First-principles data

Crystal	Space group	Method	Tb 5d PDOS per atom integrated over occupied states	Occupied Tb 5d band centre relative to the VBM [eV]	Sc 3d PDOS per atom integrated over occupied states	Occupied Sc 3d band centre relative to the VBM [eV]	O 2p PDOS per atom integrated over occupied states	Occupied O 2p band centre relative to the VBM [eV]
orthorhombic terbium scandate	Pnma, No. 62	r²SCAN	1.2	-2.25	1.2	-2.26	5.0	-1.64